Calculated properties

## In2Ga3P2As3 (space group Cm)
PBE+D3(BJ) results
ΔH$_{mix}$ relative to Ga$_5$P$_2$As$_3$ (Imm2) and In$_5$P$_2$As$_3$ (Imm2): 14.03 meV/atom